Computed values

Compound & Space group & Theory & Calculated VBM–CBM gap [eV] \\
\hline
monoclinic BaZr$_{2}$O$_{5}$ & C2/m & HSE06 hybrid DFT & 4.66 \\